First-principles data

crystal	space group	theory	plasma energy [eV]	root-mean-square Fermi velocity [×10⁵ m/s]	λ × ρ<sub>0</sub> [×10⁻¹⁶ Ω m²]	lowest Drude plasma frequency [eV]	highest plasma frequency ω<sub>p</sub> in any direction [eV]	ρλ along the most favorable axis [×10⁻¹⁶ Ω m²]
Sr<sub>4</sub>Ag<sub>3</sub>Ge	No. 25	r2SCAN	2.56	3.48	29.5	2.04	2.83	25.2